Within r2SCAN molecular dynamics, one impact of a neutral 6.8 eV Xe atom on adsorbate-free Pt(111) (incidence angle 45° from the surface normal, impact parameters 1.09 and 1.00 Å to two top-layer Pt atoms, slab at 0 K, depth measured from the topmost host atom, positive inward) (remark: one trajectory, not a mean) is found to have a slab kinetic energy at 1.3 fs of 0.00 eV, a slab kinetic energy at 24 fs of 0.00 eV, a slab kinetic energy at 44.4 fs of 0.00 eV, a slab kinetic energy at 64.9 fs of 0.00 eV, a slab kinetic energy at 85.7 fs of 0.01 eV and a slab kinetic energy at 107.9 fs of 0.17 eV.
One impact of a neutral 50 eV Ar atom on Si(100)-(2×1):F with one F per dimer Si atom (incident along the normal, on a line that passes 1.31 Å from Si 2.5 Å below the top and 0.63 Å from Si 3.9 Å below the top, slab at 0 K, depths below the host's highest atom, negative above it) was studied in r2SCAN molecular dynamics (remark: one trajectory, not a mean), where its slab kinetic energy at 0.8 fs equals 0.00 eV, its slab kinetic energy at 5 fs equals 0.00 eV, its slab kinetic energy at 9.2 fs equals 0.00 eV, its slab kinetic energy at 13.4 fs equals 0.06 eV, its slab kinetic energy at 17.7 fs equals 0.26 eV and its slab kinetic energy at 21.9 fs equals 0.49 eV.